* Nb4Ru7Ge6 (Im-3m): r2SCAN meta-GGA ε_1 at 633 nm 7.6, absorptive part ε_2 of the complex permittivity for 633 nm light 38
* BaGa2Al2 (P4/nmm): r2SCAN meta-GGA ε_1 at 633 nm 7.4, absorptive part ε_2 of the complex permittivity for 633 nm light 28
* Sc4Ni2CuGa (R-3m): r2SCAN meta-GGA ε_1 at 633 nm 2.6, absorptive part ε_2 of the complex permittivity for 633 nm light 7.9
* CaAl11 (I41/amd): r2SCAN meta-GGA ε_1 at 633 nm -41, absorptive part ε_2 of the complex permittivity for 633 nm light 24